Calculated properties

tetragonal CaAu₃Si (P4/nmm); r²SCAN; Vzz(Si): 0.63 ×10²¹ V/m²
PtPb (P63/mmc); r²SCAN; Vzz(Pt): -22.0 ×10²¹ V/m²; quadrupole asymmetry parameter for platinum: 0.00
triclinic OsBrCl₄ (P1̄), 189Os Mössbauer resonance; r2SCAN+rVV10; nuclear quadrupole coupling constant of osmium: -15.72 mm/s; Vzz(Os): -22.1 ×10²¹ V/m²; quadrupole asymmetry parameter for osmium: 0.19
tetragonal ScNi₂Ir (P4/mmm); r2SCAN with spin–orbit coupling; orbital magnetic moment of iridium with spins along c: 0.056 μB; mL(Ni) with spins along the a direction: 0.019 μB; mL(Ir) with spins along the a direction: 0.059 μB
monoclinic Sn₅Se₇ (C2/m), CB electrons; HSE06 with spin–orbit coupling; S (300 K, doping 1e+18 cm⁻³): -6 uV/K; S (300 K, doping 1e+19 cm⁻³): -7 uV/K
tetragonal Ba₂Pt₃AuGa₄ (P4̄m2); r²SCAN; absolute value of eQV_zz/h at the gold nucleus: 308 MHz; maximum gold nuclear quadrupole resonance (NQR) frequency: 154 MHz
hexagonal Rb₂ThF₆ (P6̄2m), p-type conduction; HSE06 with spin–orbit coupling (remark: The holes are so heavy that they may hop rather than move in bands, which the calculation assumes); S (300 K, doping 1e+18 cm⁻³): 761 uV/K; S (300 K, doping 1e+19 cm⁻³): 563 uV/K; S (300 K, doping 1e+20 cm⁻³): 364 uV/K; S (300 K, doping 1e+21 cm⁻³): 169 uV/K
tetragonal Mg₅Ag₄Au (P4/mmm), 197Au Mössbauer resonance; r²SCAN; quadrupole splitting (QS) at the Au site: -0.32 mm/s; Vzz(Au): -3.03 ×10²¹ V/m²; quadrupole asymmetry parameter for gold: 0.00